Simulation summary

crystal	symmetry	case	method	remark	result
hydroxylated m-HfO2(001) surface at a bridging OH coverage of 7.6 nm⁻²	-	band of the antisymmetric Hf-O stretch of O bonded to three Hf (the highest in wavenumber of 3 such; one mode per cell) at the reacting site before the step O-H* + (O)2HfCl2* → (O)3HfCl* + HCl (earlier: HfCl4 binds at O-H and loses Cl as HCl, then the grafted group loses Cl as HCl to another O-H; one surface proton had also moved), computational cell 1.1 nm² in area	r2SCAN+rVV10	not checked against measurements	IR intensity per cell with the field normal to the surface 110 km/mol
m-phase Hf0.5Zr0.5O2 (P21/c) with a titanium content of 12.5% of all cations	-	epitaxially strained to the (111) plane of the polar phase at 0% biaxial strain, in its own lowest-energy orientation, single Hf14Zr14Ti4O64 SQS	r2SCAN meta-GGA	not checked against measurements; the monoclinic phase is strongly distorted	relative energy with respect to the ferroelectric Pca2_1 film 3.3 meV per formula unit
CuAl2	I4/mcm	freestanding 4.8-nm-thick (110)-oriented thin film, 45-layer slab, Al-terminated on both sides, outermost Al–Al interlayer spacing 1.35 Å before relaxation, transport along [001] at 300 K, projected onto atomic spheres	r2SCAN meta-GGA	-	percentage of ballistic conductance due to states more than 75% localized within 5 Å of the surface 0.0 %
Ge	Fd-3m	ordered alloy formed by replacing 1 out of every 16 Ge atoms with Be, neutral Ge15Be supercell, space group R3m, uniaxial tension along [111], all other stress components relaxed	HSE06 on r2SCAN geometries	on a coarse k-mesh that may miss the band edges	energy gap E_g at the strain where the r2SCAN stress is largest (top of the filled states to bottom of the empty states, vanishing if the solute adds free electrons or holes) 0.00 eV
MoP	P-6m2	point defect Ni_Mo	optB86b-vdW on r2SCAN geometries	not checked against measurements	heat of solution of nickel (references: bulk Ni and bulk Mo) 1.52 eV
Si-O bond breaking by HF + H3O⁺ (aqueous, SiO_xN_y cluster model Si(OH)3-OSi(NH2)3)	-	with 3 extra water molecules treated explicitly, 1 mol L⁻¹ preassembled etchant, via an associative pathway	ωB97M-V/C-PCM//B3LYP-D4	this method missed its lab check	activation free energy at 25 °C (largest rise from the reactants or any earlier minimum) 33.2 kJ mol⁻¹; per-bond log10 TST rate (rate in s⁻¹) for 1 M preassociated etchant at T = 25 °C 7.0
amorphous indium gallium oxide with an atomic In:Ga ratio of 1:2	-	O atom (bonded to 3 Ga; 3.78 Å from the defect) at an O vacancy holding one H (charge -1; as H on metal; the missing O was bonded to 3 Ga; nearest metals Ga at 1.6 Å, In at 2.2 Å, Ga at 2.3 Å, Ga at 2.9 Å and Ga at 3.4 Å)	LAK on r2SCAN geometries	such values missed their lab check; a learned potential made the glass; metals trap two of the electrons, and in HSE06 such forms are almost never as stable as charge +1	¹⁷O QCC (C_Q) 5.51 MHz
rutile (TiO2)	-	point defect Mn_Ti, charge -2, spin 5/2, about D2h symmetry, nucleus: O with 2 Ti at 1.86 to 1.87 Å and 1 Mn at 2.07 Å, 2.07 Å from the atom with the most spin, mean of 2 alike	r2SCAN on HSE06 geometries	in a test radical the isotropic part was over 25% off the all-electron value	a_iso(¹⁷O) -7.13 MHz; anisotropic ¹⁷O hyperfine coupling constant b (A∥ = a + 2b) -0.18 MHz
MoF5* + H* → MoF4* + HF* step on the (110) facet of tetragonal-phase MoSi2 with Mo/Si termination	-	-	RPBE//rev-vdW-DF2	this method puts whole depositions too far uphill	reaction energy E_rxn, non-interacting separate adsorbates 0.18 eV
wurtzite GaN	-	As_N–Fe_Ga, lowest-energy structure taken separately for each charge	HSE06 hybrid DFT	not checked against measurements	E(0/+) - E_VBM 1.18 eV; rate of change with pressure of E_T − E_V for the (+1/0) level 9 meV/GPa; pressure coefficient of the energy separation from the (+1/0) level up to the CBM 29 meV/GPa
ZnTe	F-43m	point defect Cl_Te, spin-polarized, total moment 1 μB at charge state 0 and 0 μB at charge state -1	HSE06 hybrid DFT	one charge is never the lowest (negative U)	E(-/0) - E_VBM 1.27 eV; E_CBM - E(-/0) 0.97 eV
amorphous In-Ga-Zn-O (In:Ga:Zn = 2:1:3)	-	In atom (bonded to 6 O; 3.86 Å from the defect) at interstitial H (charge -1; as a hydroxyl; nearest metals In at 2.5 Å, In at 2.5 Å, Zn at 2.9 Å, In at 2.9 Å and Zn at 3.0 Å)	r2SCAN meta-GGA	such values missed their lab check, which had only other elements; a learned potential made the glass; metals trap two of the electrons, and in HSE06 such forms are almost never as stable as charge +1; includes a lasting rearrangement of the glass	¹¹⁵In nuclear quadrupole coupling constant (C_Q) 143 MHz; asymmetry parameter η of the electric field gradient tensor 0.36
polar o-Hf0.5Zr0.5O2 co-doped on the cation sublattice with Al (6.25%) and Ta (6.25%)	-	epitaxially strained to the (001) plane of the polar phase at -2% biaxial strain, in its own lowest-energy orientation, single Hf14Zr14Al2Ta2O64 SQS	r2SCAN+rVV10	-	average Bader charge of Al 2.60 e; average Bader charge of Hf 2.73 e; average Bader charge of Zr 2.69 e; average Bader charge of Ta 3.04 e; average Bader charge of O -1.36 e
reactant-side complex (gas-phase protolysis, Al(CH3)(NH2)Cl + NH3 → Al(NH2)2Cl + CH4)	-	multiplicity: singlet	ωB97M-V//ωB97X-D3(BJ)	not checked against measurements	H − H(separated reactants) at 298 K -103.2 kJ mol⁻¹
isolated Ta adatom at the A step of stepped Pd(111) (square microfacet)	-	-	r2SCAN+rVV10	this method missed its lab check on metal adatoms; the adatom is metastable, as it's lower once it enters or rearranges the surface; the slab's magnetism may be an artefact	adsorption energy at the base of the step, with respect to an isolated atom (negative means binding) -9.028 eV
MgO	Fm-3m	B_Mg–B_Mg, charge +1, spin 1/2, about C2 symmetry, nucleus: O with 1 B at 1.49 Å and 5 Mg at 2.10 to 2.38 Å, 1.49 Å from the atom with the most spin, mean of 2 alike	HSE06 hybrid DFT	this charge is never the stable one	PAW-sphere p spin population of the atom 0.041 electrons
dissociation of adsorbed SiHCl3 into adsorbed SiHCl2 and adsorbed Cl on Ni-terminated δ-Ni2Si(100), axes ordered b < a < c, at a CH2CHCH2 precoverage of 2.9 nm⁻²	-	slab area 1.05 × 10⁻¹⁴ cm² per cell	rev-vdW-DF2	this method missed its lab check on clean surfaces' barriers; the barrier may be too high, as the path starts above the reactants' lowest state; the layer rearranges into a higher form than its reference, and a lower one may exist	reverse activation energy relative to the separately adsorbed products 1.04 eV; E_a,app (from the gas-phase reactant) -0.25 eV; transition-state destabilisation relative to the clean surface, both energies referenced to the gas (positive = less stable) 1.06 eV
amorphous indium gallium oxide (In:Ga = 3:1 in atomic ratio) with interstitial chlorine	-	averaged over sites, E_F = CBM, ½Cl2 reference	HSE06 hybrid DFT	a learned potential made the glass; not checked against measurements	E_form, charge state -1 0.07 eV
[In(CH2N5)2(OH)(H2O)3] in water	-	distorted octahedral, singlet, ligand bound by 2 ring N; ligand, in any protonation state: 5-aminotetrazolate	B3LYP-D4/C-PCM with no outer waters	-	O–H bond length of the H with the most positive partial charge 0.972 Å; ZPE 510.5 kJ mol⁻¹; co-ordination number of the indium centre 6
amorphous In-Ga oxide (In:Ga = 2:1)	-	O atom (bonded to 4 In; 3.81 Å from the defect) at an O vacancy (charge +2; the missing O was bonded to 2 In and 1 Ga; nearest metals Ga at 2.6 Å, In at 2.6 Å, In at 2.8 Å, In at 3.2 Å and In at 3.4 Å)	r2SCAN meta-GGA	such values missed their lab check; a learned potential made the glass; includes a lasting rearrangement of the glass	¹⁷O QCC (C_Q) -3.02 MHz; asymmetry parameter η of the electric field gradient tensor 0.59
rupture of the Si–Br bond of the post-halogen-etch silicon model cluster Si(SiH3)3–Br by H3PO4(aq)	-	associative pathway, 3 additional explicit waters, etchant concentration 1 mol/L	ωB97M-V/SMD//B3LYP-D4	this method missed its lab check	activation free energy at 25 °C (largest rise from the reactants or any earlier minimum) 25.1 kJ mol⁻¹; log10 of the pseudo-first-order Eyring rate constant per bond in s⁻¹ at 25 °C and 1 mol/L etchant 8.4; per-bond log_10(k_TST/L mol⁻¹ s⁻¹) at 25 °C in the dilute limit 8.4
beta-Si3N4	P63/m	O on N's site next to interstitial H, on the N site with 3 Si neighbours at a mean 1.74 Å, net spin 1 μB at charge -1 and 0 μB at charge -2, in a metastable form at charge -1	r2SCAN meta-GGA	one charge is never the lowest (negative U); it has rearranged away from the named sites; the pair isn't bound at some charges; this method missed its lab check	E(2-/-) - E_VBM 3.38 eV; E_CBM - E(2-/-) 1.60 eV
amorphous gallium zinc oxide with an atomic Ga:Zn ratio of 5:1	-	Ga atom (neighbours O at 1.79, 1.79, 1.88 and 1.95 Å; nearest metal Ga at 2.62 Å; 2.44 Å from the defect) at an O vacancy (charge +2; the missing O was bonded to 2 Ga and 1 Zn; nearest metals Zn at 2.1 Å, Ga at 2.4 Å, Ga at 2.6 Å, Ga at 2.9 Å and Ga at 3.2 Å)	HSE06 ΔSCF on r2SCAN geometries	not checked against measurements; a learned potential made the glass; without the cell's charged background, about 0.2 eV higher per unit of positive charge	Ga 2p chemical shift in binding energy, referenced to the average of all Ga sites in the defect-free film 0.66 eV
α-quartz SiO2	P3221	vacancy of Si next to interstitial H, net spin 1 μB at charge -2 and 0 μB at charge -3, in a metastable form at charge -2	r2SCAN meta-GGA	one charge is never the lowest (negative U); an unsure charge correction; other motions may carry the capture; such barriers missed their lab check, and real ones can be far lower	non-radiative hole-capture barrier by Marcus theory, starting from charge state -3 1.59 eV